Simulation summary

r2SCAN+rVV10 gives CuAlS2 (P-4m2, no. 115) a net magnetization of 0.00 μB/atom.